First-principles data

CNScW(101̄0) surface (P6₃mc) by r²SCAN -> work function 3.7 eV
titanium gold carbide (Ti₃Au₂C₂) (R3̄m), (0001)-oriented surface by r²SCAN -> work function 3.9 eV
Na14Li (P42/mnm), (110) surface by r²SCAN -> work function 2.8 eV
AcRhSi3 (Cmmm), (110) surface by r²SCAN -> work function 3.0 eV
VFeRuAl (P4/nmm), (104) surface by r²SCAN -> work function 4.7 eV
Mo5PtGe2 (I4/mcm), (101) surface by r²SCAN -> work function 4.6 eV
lanthanum tungsten boride (LaWB₄) (Cmmm), (130)-oriented surface by r2SCAN+rVV10 -> work function 3.9 eV
intermetallic Ti₂V₂Mn₃Co(011̄5) surface (R3̄m) by r²SCAN -> work function 4.1 eV
intermetallic Ru₃Zn(0001) surface (P3̄m1) by r²SCAN -> work function 4.6 eV
lutetium yttrium molybdenum arsenide (Lu₃Y₃MoAs₂) (P6̄2m), (101̄0)-oriented surface by PBEsol -> work function 2.9 eV
zirconium silicide (Zr₂Si) (I4/mcm), (101)-oriented surface by r²SCAN -> work function 3.2 eV
ruthenium boride (Ru₃B₂) (P6₃/mmc), (101̄1)-oriented surface by r²SCAN -> work function 5.0 eV